Compound & Space group & Case & Theory & Remark & Result \\
\hline
amorphous In-Ga-Zn oxide (In:Ga:Zn = 1:2:1) & - & Ga atom (bonded to 4 O at 1.80 to 1.85 Å) (the higher in coupling of 2 such), defect-free, quenched sample 3 & LAK on r²SCAN geometries & such values missed their lab check; a learned potential made the glass & ⁷¹Ga C_Q -10.0 MHz \\
ZrCl4 adsorbed on bare RuAl(110) & - & coverage 1.00 per nm², intact & vdW-DF2 & - & minimum Zr-Ru distance between adsorbate Zr and surface Ru 2.53 angstrom \\
reaction NbBr5(g) + e⁻ → NbBr4⁺(g) + Br⁻(g) + e⁻ & - & - & r²SCAN-D4//ωB97X-D3(BJ) & not checked against measurements & thermochemical threshold at 0 K 6.36 eV \\
an O vacancy in a stack of monoclinic HfO2(010) between W(110) electrodes & - & 9.7 Å from the electrode's outer plane at interface 1, in the monoclinic HfO2, at a site bonded to 3 Hf, 9.4×10¹³ per cm² & HSE06 hybrid DFT & one site in one model; not checked against measurements & defect formation energy at the electrode Fermi level, referenced to O2 molecules 6.45 eV; reaction energy for O scavenging from this site by the electrode, interstitial incorporation in its interior (negative = exothermic) 7.11 eV; energy change on moving this site's O atom to the closer interface (negative if energetically favorable) 1.67 eV \\
free-standing (101) slab of tetragonal (P42/nmc) ZrO2 with 6 cation layers & - & Miller indices referred to a 3.6 × 3.6 × 5.2 Å cell, clean surfaces, 1 Sr substituting for Zr and 1 O vacancy per 45 Å² cell, dopants in the central layers & one-shot HSE06 on r²SCAN+rVV10 orbitals and geometries & not checked against measurements; the doped film is only metastable & dopant formation energy with rock-salt SrO as source and monoclinic ZrO2 as sink -0.027 eV per Sr \\
CH2 on Si(100)(2×1) with a single OH and a single H on each dimer, the OH groups aligned on one side of the row & - & molecular adsorption, coverage 0.85 nm⁻² & HSE06-D3//r²SCAN+rVV10 & not checked against measurements; at best metastable, as a reacted form is lower in r2SCAN+rVV10; a bond of the surface opens & energy of adsorption, negative when adsorption is favorable -1.75 eV \\
aqueous reaction [InF4(H2O)2]⁻ (OC-6, S = 0) → [InF4(H2O)]⁻ (TBPY-5, S = 0) & - & water in the balanced reaction taken as liquid & r²SCAN-D4/SMD//B3LYP-D4 with no outer waters & not checked against measurements & ΔG° at 25 °C 13.9 kJ/mol \\
gas-phase ion-pair formation e⁻ + Ga(allyl)Me2 → GaMe2⁺ + allyl⁻ + e⁻ & - & - & CCSD(T)//ωB97X-D3(BJ) & not checked against measurements & thermochemical threshold at 0 K 8.13 eV \\
ZnF2(110) & - & reaction Zn* + 2 F* + H(Me2amd)(g) → Zn vacancy + ZnF(Me2amd)(g) + HF(g) (Me2amd = N,N'-dimethylacetamidinate) at a top Zn atom (originally bonded to 5 F), 1.65 nm² cell & r²SCAN+rVV10 & this method missed its lab check on which materials etch & energy of the overall reaction per atom removed 3.88 eV \\
the gas-phase reaction NiCp(NO) → NiCp + NO & - & - & a collision-limit estimate on ωB97M-V//PBE0-D3(BJ) with Lindemann falloff & not checked against measurements; spin-contaminated & log k upper limit (base 10, k in s⁻¹) at 300 °C and 100 Pa N2 -1.3 \\
clean (0001)-oriented ruthenium surface & - & one impact of a neutral 25 eV F atom, normal incidence, aimed 0.1 Å from the topmost Ru atom, impact parameters 0.10 Å to top-layer Ru and 1.48 Å to Ru lying 2.0 Å below the top, slab temperature 0 K, at maximum force on the projectile & PBEsol on r²SCAN geometries & not checked against measurements; one trajectory, not a mean & potential energy relative to the slab at rest and the projectile at infinity 20.04 eV \\
gaseous Ag(OMe) & - & - & PBE0-D3(BJ) & - & molecular dipole moment 4.21 D; HOMO energy, E_HOMO -6.22 eV; calculated energy difference between the LUMO and the HOMO 3.43 eV; ZPVE 105.3 kJ/mol; absolute entropy at 298 K (standard state) 295 J/(mol K); strongest infrared absorption peak, harmonic wavenumber 2940 1/cm \\
sapphire (aluminum oxide) & - & O-La pair (O_{i}–La_{Al}), charge +1, C1 symmetry, atom: the defect's O, with 1 O, 1 Al and 1 La as neighbours & r2SCAN meta-GGA & - & on-site force constant along the stiffest axis (all other atoms fixed) 41.5 eV/Å²; second-largest eigenvalue of the single-atom Hessian (all other atoms frozen) 20.9 eV/Å²; on-site IFC (softest axis, other atoms fixed) 7.39 eV/Å² \\
gas-phase reaction AlCl2(hfac) → AlCl2 + hfac & - & hfac: hexafluoroacetylacetonato & a collision-limit estimate on ωB97M-V//PBE0-D3(BJ) & not checked against measurements & log₁₀ of the upper-bound high-pressure-limit rate coefficient in s⁻¹ at 200 °C -42.4; log₁₀ of the upper-bound high-pressure-limit rate coefficient in s⁻¹ at 300 °C -31.3; log₁₀ of the upper-bound high-pressure-limit rate coefficient in s⁻¹ at 400 °C -23.4 \\
dissociation of adsorbed H2 into 2 adsorbed H atoms on Ir(111) at an EtCp coverage of 2.5 nm⁻² & - & 1.61 nm² of surface per periodic cell & r²SCAN+rVV10//rev-vdW-DF2 & the same calculation in rev-vdW-DF2 missed its lab check on clean surfaces' barriers; the saddle is mainly another motion than the bond's breaking; the clean surface's cell may differ in width; the clean surface's value is doubtful & ΔETS relative to the clean surface (gas-phase reference for both) 0.29 eV \\
H interstitial in amorphous InGaZnO4 (cooling rate 3 K/ps) & - & 168-atom supercell, sample 5 & HISS & a learned potential made the glass; the activation energy is too high, to judge by measurements & long-range diffusion barrier relative to the most stable site, q = +1 1.24 eV \\
4H-silicon carbide & P6_3mc & N-B pair (NC–BC), 4H polytype, charge +1, spin 1/2, on the hexagonal site of C and the quasi-cubic site of C, about C1 symmetry, nucleus: Si with 2 C at 1.87 Å, 1 N at 1.91 Å and 1 B at 1.92 Å, 1.92 Å from the atom with the most spin & HSE06 hybrid DFT & the isotropic part lacks core polarization & smallest-magnitude principal value of the ²⁹Si hyperfine tensor 19.2 MHz; ²⁹Si A-tensor principal component of second-largest magnitude 21.0 MHz; ²⁹Si principal hyperfine coupling constant of largest magnitude 22.1 MHz \\
β-gallium(III) oxide & C2/m & O-vacancy-assisted migration of O-site F, path: the lowest for long-range travel along one line, charge +1 & r2SCAN meta-GGA & a rival form or path lies close; not checked against measurements & volume of migration, defined as +∂Em/∂p 4.5 Å^3; biaxial strain sensitivity of the activation energy for migration, (001) plane, tension positive -127 meV/%; strain sensitivity of the diffusion (migration) barrier, ∂Em/∂ε, uniaxial stress along [100], tension positive 108 meV/% \\
Al adatom on free-standing single-layer 1H-MoS2 with a 21.8° tilt boundary of 5- and 7-fold rings containing Mo-Mo bonds & - & landing site, 120 atoms in the sheet supercell & r²SCAN+rVV10 & the cell has a second, opposite boundary & E_HOMO − E_vac (atom side) -5.40 eV; lowest unoccupied molecular orbital (LUMO) energy with respect to the vacuum on the atom's side of the sheet -5.25 eV \\
amorphous indium gallium zinc oxide with an atomic ratio of In:Ga:Zn = 3:1:2 & - & O atom (bonded to 2 In, 1 Ga and 1 Zn; 2.67 Å from the defect) at an O vacancy holding two H (charge +2; as one H on metal and a hydroxyl; the missing O was bonded to 4 In; nearest metals In at 2.0 Å, In at 2.2 Å, In at 2.3 Å, In at 2.5 Å and Ga at 3.5 Å) & LAK on r²SCAN geometries & such values missed their lab check; a learned potential made the glass; includes a lasting rearrangement of the glass; the sign means little, as η is near 1 & ¹⁷O NMR quadrupolar coupling parameter C_Q -3.49 MHz \\
gas-phase dissociative ionization e⁻ + Te(tBu)F → TeF + tBu⁺ + 2 e⁻ & - & - & ωB97M-V//ωB97X-D3(BJ) & not checked against measurements & thermochemical threshold at 0 K 8.71 eV \\
amorphous indium gallium zinc oxide with an atomic ratio of In:Ga:Zn = 2:1:1 & - & O atom (bonded to 2 In and 1 Ga; 3.69 Å from the defect) at an O vacancy holding one H (charge +1; as H on metal; the missing O was bonded to 1 Ga and 2 Zn; nearest metals Ga at 1.9 Å, Zn at 2.0 Å, Zn at 2.8 Å, Zn at 3.0 Å and Zn at 3.3 Å) & r2SCAN meta-GGA & not checked against measurements; a learned potential made the glass; without the cell's charged background, about 0.2 eV higher per unit of positive charge; with the core hole its sign may differ & initial-state contribution to the O 1s binding energy shift from the average over O atoms in the defect-free film -0.05 eV; change in the atom's initial-state O 1s binding energy on introducing the defect -0.02 eV \\
gaseous RuCl3(OH) & - & name: trichloro(hydroxo)ruthenium & PBE0-D3(BJ)//ωB97X-D3(BJ) & not checked against measurements & vertical ionization potential 9.41 eV; adiabatic ionization potential 9.28 eV; vertical electron affinity (VEA) 2.59 eV; adiabatic EA 3.86 eV; negative-ion vertical detachment energy 4.24 eV \\
Ta (tantalum) & Im-3m & O interstitial at the 1/2⟨111⟩ screw dislocation, 1/2⟨111⟩ dislocation, line along ⟨111⟩, one defect every 8.5 Å along the dislocation & DFT (PBEsol) & the same calculation in r2SCAN missed its lab check; may be wrong, to judge by measurements & Eb to the dislocation, positive if attractive 0.30 eV \\
zinc-blende GaAs & F-43m & vacancy of As next to interstitial H, charge +1, spin 1/2, about Cs symmetry, nucleus: Ga with 3 As at 2.46 to 2.48 Å and 1 H at 2.79 Å, with the most spin & PBEsol on HSE06 geometries & this charge is never the stable one; the isotropic part lacks core polarization & isotropic hyperfine parameter a(⁶⁹Ga) 1153 MHz; axial hyperfine coupling constant b of ⁶⁹Ga (with A∥ = a + 2b) 54.1 MHz \\
InAl7N8 & Cm & Zr on Al's site, an ordered alloy, on the 4b site with 4 N neighbours at a mean 1.90 Å & DD-RSH-CAM & a further charge may be stable; this method missed its lab check & maximum stable charge state, q_max 1 e; lower end of the stable charge-state range 0.00 e \\
perovskite SrTiO3 with 2 substitutional Al_Ti and 1 V_O in 8 formula units & - & lowest arrangement found, stress-free, space group Amm2, pseudocubic axes a ≤ b ≤ c & DFT (PBEsol) & not checked against measurements; the cell is polar, so this may be a frozen ferroelectric's response; omits the quantum motion that keeps real SrTiO3 non-polar; includes local shifts around the defects & formal-charge ionic polarization 1.2 μC cm⁻² \\
F_O in amorphous In-Zn oxide (In:Zn = 2:1) & - & O site with In nearest neighbors at 2.13, 2.17, 2.18 and 2.24 Å before doping, EC − EF = 0, energies referred to ½F2 and ½O2 & DD-PBE0 & a learned potential made the glass; not checked against measurements; one site in one model & formation energy in charge state +1 -1.32 eV \\
beta-silicon nitride & - & P-Hf pair (PSi–HfSi), charge -1, C1 but nearly Cs symmetry, local vibrational mode: the only one, mostly of atoms other than the defect's P, in a phonon gap & PBEsol at r²SCAN's lattice & its lab check passed, but had no case like this; the structure may be metastable in r2SCAN & wave number within the harmonic approximation 770 1/cm \\
a-HfO2 (6.7 OH/nm²) & - & Cl atom (bonded to B; accepting an H bond from O; one of 2 alike) of intact adsorbed BCl3, 0.84 nm⁻² coverage & r²SCAN ΔSCF on r²SCAN+rVV10 geometries & not checked against measurements; one small patch, and a learned potential made the glass; a bond of the surface opens & EB(Cl 2p3/2) − EB(Cl 2p3/2, Cl bonded to B in BCl3 gas) -2.91 eV; initial-state component of the Cl 2p3/2 binding energy shift with respect to Cl bound to B in gaseous BCl3 -1.65 eV; Cl 2p3/2 core-level shift minus its initial-state part, relative to Cl bonded to B in gas-phase BCl3 -1.26 eV \\
MoI2 adspecies on the Si termination of Mo3Si(110) & - & - & r²SCAN+rVV10//rev-vdW-DF2 & the same calculation in rev-vdW-DF2 missed its lab check & E_form (ref. Mo(s), HI(g), H2(g)) -2.98 eV \\
[La(C6H5O7)(H2O)6] species in an aqueous medium & - & tricapped trigonal prismatic, singlet, ligand bound by 3 carboxyl O, protonated at alcohol O; ligand, in any protonation state: citrate & B3LYP-D4/C-PCM with no outer waters & - & highest harmonic frequency 3842 1/cm \\